Computed values

rupture of the silicon-silicon bond in SiH(OSiH3)2-SiH3 (a molecular model of native oxide on Si) on attack by the HF2⁻ ion in water, 1 M etchant, 3 more waters treated explicitly, associative channel by LC-ωPBE-D3(BJ)/SMD//B3LYP-D4 (remark: this method missed its lab check; rough, as its top isn't a saddle) → overall free-energy barrier ΔG‡ (25 °C, largest climb from the reactants or any earlier minimum) 80.3 kJ/mol, base-10 logarithm of the per-bond Eyring rate in s⁻¹ at 25 °C and an etchant concentration of 1 mol L⁻¹ -1.3
Si(OH)3-NH2 + H3PO4 reaction in water (Si–N bond breaking, silicon nitride cluster model), 1 M etchant, 2 more waters treated explicitly, associative channel by ωB97M-V/C-PCM//B3LYP-D4 (remark: this method missed its lab check; ωB97M-V's Si-N barriers are far below those from measured etch rates) → overall free-energy barrier ΔG‡ (25 °C, largest climb from the reactants or any earlier minimum) 25.1 kJ/mol, base-10 logarithm of the per-bond Eyring rate in s⁻¹ at 25 °C and an etchant concentration of 1 mol L⁻¹ 8.4
HF2⁻-mediated cleavage of the Ge-O bond of GeH3-OH in water, 1 M etchant, 3 more waters treated explicitly, associative channel by ωB97M-V/C-PCM//B3LYP-D4 (remark: this method missed its lab check; rough, as its top isn't a saddle) → overall free-energy barrier ΔG‡ (25 °C, largest climb from the reactants or any earlier minimum) 64.6 kJ/mol, base-10 logarithm of the per-bond Eyring rate in s⁻¹ at 25 °C and an etchant concentration of 1 mol L⁻¹ 1.5
aqueous cleavage of the Si-O bond of Si(CH3)3-OSi(OH)3 (a cluster model of a silylated oxide or low-k film) by HCl, 3 extra explicit H2O, [preassociated etchant] = 1 M, direct route, no adduct by ωB97M-V/SMD//B3LYP-D4 (remark: this method missed its lab check) → overall free-energy barrier ΔG‡ (25 °C, largest climb from the reactants or any earlier minimum) 95.7 kJ/mol, log10 of the pseudo-first-order Eyring rate constant per bond in s⁻¹ at 25 °C and 1 mol/L preassociated etchant -4.0
H3O⁺-assisted cleavage of the Si–N bond of Si(NHSiH3)F2-NHSiH3 (a Si3N4 model cluster) by HF in water, 3 additional explicit water molecules, 1 M preassociated etchant, alternative associative pathway, not the lowest path found by PBE0-D3(BJ)/SMD//B3LYP-D4 (remark: this method missed its lab check; ωB97M-V's Si-N barriers are far below those from measured etch rates) → overall free-energy barrier ΔG‡ (25 °C, largest climb from the reactants or any earlier minimum) 49.8 kJ/mol
aqueous-phase hydrolysis of the Ga-O linkage by H3O⁺ in the Ga(OH)2(H2O)-OGa(OH)2(H2O) cluster representing Ga2O3, 3 more waters included explicitly, 1 mol dm⁻³ etchant, proceeds by hydrolysis by LC-ωPBE-D3(BJ)/SMD//B3LYP-D4 (remark: this method missed its lab check; the metal has fewer neighbors than in many solids, so may react far more easily than its film; the metal may hold too few waters; ωB97M-V's barriers on metals are below measured ones; forms with a further bridge, which can be much lower, were left out) → overall free-energy barrier ΔG‡ (25 °C, largest climb from the reactants or any earlier minimum) 33.5 kJ/mol, base-10 logarithm of the per-bond Eyring rate in s⁻¹ at 25 °C and an etchant concentration of 1 mol L⁻¹ 6.9
the aqueous cleavage of the Ge-O bond of GeCl(OH)2-OGeH3 (a cluster model of GeO2) by HF2⁻, 3 further explicit waters, etchant at 1 mol/L, associative path by ωB97M-V/SMD//B3LYP-D4 (remark: this method missed its lab check) → overall free-energy barrier ΔG‡ (25 °C, largest climb from the reactants or any earlier minimum) 30.2 kJ/mol, base-10 logarithm of the per-bond Eyring rate in s⁻¹ at 25 °C and an etchant concentration of 1 mol L⁻¹ 7.5, log_10 of the per-bond second-order Eyring rate constant (M⁻¹ s⁻¹) at 25 °C in the dilute limit 8.2
aqueous cleavage of the Ge-Si bond of Ge(OSiH3)3-SiH3 (a cluster model of SiGe under its native oxide) by HF, 3 additional explicit water molecules, 1 M etchant, associative mechanism, second alternative to the lowest pathway found by LC-ωPBE-D3(BJ)/SMD//B3LYP-D4 (remark: this method missed its lab check; ωB97M-V's barriers for Ge and SiGe are far above those from measured etch rates) → overall free-energy barrier ΔG‡ (25 °C, largest climb from the reactants or any earlier minimum) 204.5 kJ/mol
aqueous cleavage of the Sn-O bond of Sn(OH)3-OGa(OH)2(H2O) (a cluster model of an oxide of In, Ga, Zn or Sn, such as IGZO or ITO) by F⁻, microsolvated by 3 extra waters, 1 mol/L etchant, metal binds the entering ligand first by r²SCAN-D4/SMD//B3LYP-D4 (remark: this method missed its lab check; the metal has fewer neighbors than in many solids, so may react far more easily than its film; the metal may hold too few waters; ωB97M-V's barriers on metals are below measured ones; forms with a further bridge, which can be much lower, were left out) → overall free-energy barrier ΔG‡ (25 °C, largest climb from the reactants or any earlier minimum) 46.7 kJ/mol, base-10 logarithm of the per-bond Eyring rate in s⁻¹ at 25 °C and an etchant concentration of 1 mol L⁻¹ 4.6
Si-O bond breaking by liquid water in a cluster model of HSQ (SiH(OSiH3)2-OSiH3), microsolvated by 3 additional waters, in pure water, associative channel by ωB97M-V/C-PCM//B3LYP-D4 (remark: this method missed its lab check) → overall free-energy barrier ΔG‡ (25 °C, largest climb from the reactants or any earlier minimum) 93.9 kJ/mol, base-10 logarithm of the per-bond Eyring rate (s⁻¹) in neat water at 25 °C -3.7
wet-etch reaction in which aqueous HF2⁻ breaks the Ge-Ge bond of germanium modeled as a Ge(GeH3)F2-GeH3 cluster, plus 3 explicit H2O, etchant conc. 1 M, proceeding associatively on a path other than the lowest found by PBE0-D3(BJ)/SMD//B3LYP-D4 (remark: this method missed its lab check; rough, as a constrained structure stands in for a saddle; ωB97M-V's barriers for Ge and SiGe are far above those from measured etch rates) → overall free-energy barrier ΔG‡ (25 °C, largest climb from the reactants or any earlier minimum) 144.6 kJ/mol
the aqueous cleavage of the Si-Ge bond of SiH(GeH3)2-GeH3 (a cluster model of SiGe) by F⁻, 3 further explicit waters, etchant at 1 mol/L, associative path by PBE0-D3(BJ)/SMD//B3LYP-D4 (remark: this method missed its lab check; ωB97M-V's barriers for Ge and SiGe are far above those from measured etch rates) → overall free-energy barrier ΔG‡ (25 °C, largest climb from the reactants or any earlier minimum) 103.9 kJ/mol, base-10 logarithm of the per-bond Eyring rate in s⁻¹ at 25 °C and an etchant concentration of 1 mol L⁻¹ -5.4
HF-induced Si–H bond rupture in Si(OH)2F-H in aqueous media, 1 M etchant, 3 more waters treated explicitly, associative channel by DLPNO-CCSD(T)/CBS//B3LYP-D4 plus ωB97M-V/SMD solvation (remark: this method missed its lab check) → overall free-energy barrier ΔG‡ (25 °C, largest climb from the reactants or any earlier minimum) 76.0 kJ/mol, base-10 logarithm of the per-bond Eyring rate in s⁻¹ at 25 °C and an etchant concentration of 1 mol L⁻¹ -0.5
F⁻-induced Si–N bond scission in the SiBN model cluster Si(OH)3-NHBH2 in water, 1 M etchant, 3 more waters treated explicitly, associative channel by ωB97M-V/SMD//B3LYP-D4 (remark: this method missed its lab check; ωB97M-V's Si-N barriers are far below those from measured etch rates) → overall free-energy barrier ΔG‡ (25 °C, largest climb from the reactants or any earlier minimum) 95.2 kJ/mol, base-10 logarithm of the per-bond Eyring rate in s⁻¹ at 25 °C and an etchant concentration of 1 mol L⁻¹ -3.9, log_10 of the per-bond second-order Eyring rate constant (M⁻¹ s⁻¹) at 25 °C in the dilute limit -3.9
aqueous Si-Ge scission with the HF/H3O⁺ pair as the etchant (Si(GeH3)(OH)2-GeH3 cluster for SiGe), associative mechanism, 3 additional explicit waters, preformed etchant complex at 1 mol/L by PBE0-D3(BJ)/SMD//B3LYP-D4 (remark: this method missed its lab check; ωB97M-V's barriers for Ge and SiGe are far above those from measured etch rates) → overall free-energy barrier ΔG‡ (25 °C, largest climb from the reactants or any earlier minimum) 78.6 kJ/mol, log10 of the pseudo-first-order Eyring rate constant per bond in s⁻¹ at 25 °C and 1 mol/L preassociated etchant -1.0
aqueous cleavage of the In-N bond of [In(OH)3-NH2]⁻ (a cluster model of InN in an alkali) by HF with H3O⁺, pathway with the new ligand coordinating to the metal first, 3 additional explicit waters, preformed etchant complex at 1 mol/L by ωB97M-V/SMD//B3LYP-D4 (remark: this method missed its lab check; the metal has fewer neighbors than in many solids, so may react far more easily than its film; the metal may hold too few waters; ωB97M-V's barriers on metals are below measured ones) → overall free-energy barrier ΔG‡ (25 °C, largest climb from the reactants or any earlier minimum) 47.0 kJ/mol, log10 of the pseudo-first-order Eyring rate constant per bond in s⁻¹ at 25 °C and 1 mol/L preassociated etchant 4.6